Computed values

K2GeCl6 (#186) / r2SCAN / static dielectric constant ε0 8